Simulation summary

the gas-phase dissociation CoCp(C4H6) → Co(C4H6) + Cp, ligand: butadiene | PBE0-D3(BJ)//ωB97X-D3(BJ) (remark: not checked against measurements; the double hybrid and the other functionals disagree; a ground state's spin is unsure) | BDE at 0 K: 3.67 eV
gas-phase dissociation Co(MeCp)(C4H6) → Co(MeCp) + 1,3-C4H6, ligand: butadiene | ωB97M-V//ωB97X-D3(BJ) (remark: not checked against measurements) | BDE at 0 K: 2.29 eV
gas-phase dissociation PdMe2(PMe3) → PdMe2 + PMe3 | B2GP-PLYP-D3(BJ)//ωB97X-D3(BJ) (remark: not checked against measurements) | BDE at 0 K: 1.42 eV
the gas-phase dissociation AlCl(NMe2)2 → Al(NMe2)2 + Cl | CCSD(T)//ωB97X-D3(BJ) (remark: not checked against measurements) | BDE at 0 K: 5.24 eV
gas-phase dissociation MoCpCl2 → MoCpCl + Cl | CCSD(T)//ωB97X-D3(BJ) (remark: not checked against measurements) | BDE at 0 K: 3.83 eV
gas-phase dissociation NbCl4(OSiMe3) → NbCl3(OSiMe3) + Cl | r2SCAN-D4//ωB97X-D3(BJ) (remark: not checked against measurements) | BDE at 0 K: 3.43 eV
gas-phase dissociation SiF3(iPr-amd) → SiF3 + iPr-amd, iPr-amd: N,N'-diisopropylacetamidinato | B2GP-PLYP-D3(BJ)//ωB97X-D3(BJ) (remark: not checked against measurements) | BDE at 0 K: 4.84 eV
loss of C6H6 from Cr(C6H6)(CO)2 to give Cr(CO)2 in the gas phase | ωB97M-V//ωB97X-D3(BJ) (remark: not checked against measurements; a ground state's spin is unsure; spin-contaminated) | BDE at 0 K: 2.08 eV